Simulation summary

Y2SiSe (No. 166) | optB86b-vdW (remark: doubtful: it includes the strain energy of another functional's geometry) | ΔH_f: -1.4 eV per atom